DFT results

Within r²SCAN+rVV10, AgCuCdSiTe4 (space group I-4) is found to have a density of 5.85 g/cm^3, a ΔE vs. competing phases of 12 meV/atom and a cohesive energy of 3.13 eV per atom. ZnGaSnAs3 (space group P2221) was studied in r²SCAN+rVV10, where its enthalpy of formation equals -0.3 eV per atom. YSiBrF4 (space group P21/m) was studied in G0W0 from r²SCAN, before the exciton, where its computed Eg (G0W0, no excitonic correction) equals 4.73 eV. Within optB86b-vdW, Pb2SiAs (space group P-3m1) is found to have a computed band gap Eg of 0.0 eV.